Simulation summary

According to r2SCAN+U, CuZnV2O6 [C2] has a calculated minimum direct band gap of 0.81 eV.